{"compound": "InGaAl2Sb4", "space_group": "P1", "system": "Mg substituting for In, 1 in 4", "method": "GGA-PBEsol", "theoretical widest gap near the Fermi level [eV]": 0.491, "theoretical gap between filled and empty levels [eV]": 0.000}
{"compound": "Bi2Mg2Sr", "space_group": "P-3m1", "method": "GGA-PBEsol", "lattice constant a [Å]": 4.792, "lattice constant c [Å]": 7.887}
{"compound": "ordered Sn0.375Ge0.375Si0.25", "space_group": "P3m1", "system": "neutral interstitial Si (Si_i), 32-atom supercell", "method": "GGA-PBE", "density of states within about 0.4 eV of the Fermi level [states/eV per atom]": 0.208}
{"compound": "NaK2Cl3", "space_group": "P-3m1", "system": "neutral K vacancy (VK), 24-atom supercell", "method": "GGA-PBE", "net spin moment of the cell [μB]": 1, "largest spin moment on one atom [μB]": 0.054}
{"compound": "CaS", "space_group": "F-43m", "experiment": "CaS (Fm-3m): band gap 4.4 eV", "method": "HSE06@PBE", "theoretical widest gap near the Fermi level [eV]": 4.537, "theoretical gap between filled and empty levels [eV]": 4.537}
{"compound": "GeSi3", "space_group": "R3m", "system": "(11-20) surface, 7.8 Å film, hydrogen-capped", "method": "PW91", "theoretical band gap [eV]": 1.2}
{"compound": "ordered SnS1.5Te0.5", "space_group": "P2_1/m", "method": "LDA", "theoretical band gap [eV]": 0.0}
{"compound": "NiCoFe2", "space_group": "P4/mmm", "method": "GGA-PBE", "lattice constant a [Å]": 2.908, "lattice constant c [Å]": 5.440, "density [g/cm³]": 8.279, "mean distance to the nearest neighbour [Å]": 2.463, "shortest distance between two atoms [Å]": 2.462}
{"compound": "AlInScN3", "space_group": "P3m1", "method": "PET-MAD-S 1.6 (machine-learned potential)", "elastic constant C44 [GPa]": 123.5}
{"compound": "Ge2SiN4", "space_group": "Cc", "system": "neutral Si-on-Ge antisite (site 2 of 2), 28-atom cell, from the pure elements", "method": "GGA-PBEsol", "remark": "doubtful: it includes the strain energy of another functional's geometry", "formation energy [eV]": -2.2}
{"compound": "BiSbTe3", "space_group": "P2_1/m", "system": "atomically thin sheet, 1 layer thick", "method": "CHGNet 0.3.0+D3(BJ) (machine-learned potential)", "cleavage energy [J/m2]": 0.4}
{"compound": "Ag6ZnIn", "space_group": "P4/mmm", "system": "neutral Zn vacancy, 32-atom cell", "method": "GGA-PBE", "mean outward shift of the defect site's first shell of neighbours [Å]": -0.013, "largest shift of a host atom [Å]": 0.048}